Computed values

| formula | system | functional | remark | result |
|---|---|---|---|---|
| CF4 adsorbed on fluorinated monoclinic ZrO2(-111), with 18.0 F per nm² | coverage 0.75 per nm², intact | r²SCAN+rVV10 | the surface is metastable, as it has a lower form | total Bader charge summed over the adsorbate atoms, net of nuclear charge 0.00 e; vacuum level shift upon adsorption -0.15 eV |
| Ru(Me-amd)2(CO)2 adsorbed on Ru(0001) precovered with 5.0 H per nm² | 1.59 nm² cell, Me-amd: N,N'-dimethylacetamidinate | rev-vdW-DF2 | the search may have missed a lower arrangement of the layer | q_Bader(ads) -0.87 e; adsorption-induced work function change -1.51 eV; maximum harmonic vibrational wavenumber of the adsorbate 3052 1/cm |
| ZrCp(NMe2)3 adsorbed on bare NiSi(010), in the setting Pnma, whose b is the shortest axis | non-dissociative adsorption, θ = 0.44 nm⁻² | r²SCAN+rVV10 | the thin slab distorts; the surface is metastable, as it has a lower form | total Bader charge summed over the adsorbate atoms, net of nuclear charge -0.10 e; work function change upon adsorption -1.12 eV |
| Ir(C2H4)Cp adsorbed on Ir(211) | - | rev-vdW-DF2 | - | q_Bader(ads) 0.03 e; adsorption-induced work function shift Δφ for a surface area of 1.09 nm² per adsorbate -1.17 eV; maximum harmonic vibrational wavenumber of the adsorbate 3108 1/cm |
| H2 adsorbed on Si(100)-(2×1), with one Cl on each dimer atom | coverage 0.85 per nm², intact | r²SCAN+rVV10 | - | total Bader charge summed over the adsorbate atoms, net of nuclear charge 0.00 e; vacuum level shift upon adsorption -0.01 eV |
| HCOO/Mo(111) adsorption system | - | rev-vdW-DF2 | - | q_Bader(ads) -0.76 e; adsorption-induced work function shift Δφ for a surface area of 1.2 nm² per adsorbate -0.28 eV; maximum harmonic vibrational wavenumber of the adsorbate 2975 1/cm |
| Rh(cod) adsorbed on Rh(211) | cod: 1,5-cyclooctadiene | rev-vdW-DF2 | - | q_Bader(ads) 0.16 e; adsorption-induced work function shift Δφ for a surface area of 1.07 nm² per adsorbate -0.93 eV; maximum harmonic vibrational wavenumber of the adsorbate 2987 1/cm |
| Cl2 on the (101) face of low-cristobalite SiO2 bearing 4.9 single silanol groups per nm² | non-dissociative adsorption, θ = 0.61 nm⁻² | r²SCAN+rVV10 | - | total Bader charge summed over the adsorbate atoms, net of nuclear charge -0.02 e; vacuum level shift upon adsorption -0.08 eV |
| adsorbed Mo(C6H6)2 on a bare monoclinic WO3 (001) surface | non-dissociative adsorption, θ = 0.92 nm⁻² | r²SCAN+rVV10 | the gap nearly closes, so it's sensitive to the cell and method | total Bader charge summed over the adsorbate atoms, net of nuclear charge 0.94 e; vacuum level shift upon adsorption -3.39 eV; absolute value of the Hirshfeld magnetic moment on the adsorbate 0.99 μ_B |
| SiH2Cl(ads) on TiSi2(111) (C54 phase, Si-terminated, precovered with N(CH3)2 at 3.7 × 10¹⁴ cm⁻²) | supercell area of 1.36 nm² | rev-vdW-DF2 | the layer rearranges into a higher form than its reference, and a lower one may exist | q_Bader(ads) -0.28 e; adsorption-induced work function change 0.43 eV; maximum harmonic vibrational wavenumber of the adsorbate 2104 1/cm |
| Cu(C2H5)/Cu(111) adsorption system | - | rev-vdW-DF2 | - | q_Bader(ads) 0.01 e; adsorption-induced work function shift Δφ for a surface area of 0.9 nm² per adsorbate -0.22 eV; maximum harmonic vibrational wavenumber of the adsorbate 3004 1/cm |
| AlCl3 adsorbed on aminated monoclinic HfO2(001), with 3.8 bridging NH2 and 3.8 bridging OH per nm² | coverage 0.95 per nm², intact | r²SCAN+rVV10 | the surface is metastable, as it has a lower form | total Bader charge summed over the adsorbate atoms, net of nuclear charge 0.04 e; vacuum level shift upon adsorption 1.34 eV |
| WCl6 adsorbed on the hydroxylated α-Al2O3 (0001) surface (15.3 bridging OH nm⁻²) | non-dissociative adsorption, θ = 0.73 nm⁻² | r²SCAN+rVV10 | the gap nearly closes, so it's sensitive to the cell and method | total Bader charge summed over the adsorbate atoms, net of nuclear charge -0.08 e; vacuum level shift upon adsorption 0.33 eV |